r²SCAN+rVV10 run on LaCuP (space group No. 187) finished: net magnetic moment = 0.21 μB per atom
PBEsol, at 300 K with vibrations run on Al2CO (space group No. 33) finished: volume at 300 K with vibrations by PBEsol = 11.29 Å³ per atom
r²SCAN+rVV10 run on PdRhO2 (space group No. 166) finished: width of the hyperbolic range of photon energy = 0.56 eV, chroma C* = 3, lightness L* = 66, redness a* = 3, yellowness b* = 1, least plasma energy over polarisations = 0.25 eV
r²SCAN run on OsSiS (space group No. 31) finished: electronic permittivity = 15.40, lowest optical vibration = 139 cm⁻¹, highest vibration at Γ, with the longitudinal shift = 526 cm⁻¹, largest principal refractive index = 4.12, mean Born charge of Os = -5.26 e
r²SCAN run on elpasolite K2NaScF6 (space group No. 225) finished: electronic permittivity = 2.03, lowest optical vibration = -66 cm⁻¹, highest vibration at Γ, with the longitudinal shift = 585 cm⁻¹
r²SCAN+rVV10 run on InAlSiO4 (space group P63) finished: formation energy = -2.65 eV per atom
r²SCAN+rVV10 run on Li2PdPt (space group No. 187) finished: volume = 13.5 Å³ per atom
GGA-PBEsol run on PbNbS2 (space group No. 187) finished: logarithmic mean energy of the phonons that couple, with spin-orbit coupling = 12.1 meV, London penetration depth without defects, with spin-orbit coupling = 57 nm, coherence length without defects, with spin-orbit coupling = 1377 nm, product of λ and the phonons' mean square energy, with spin-orbit coupling = 195 meV²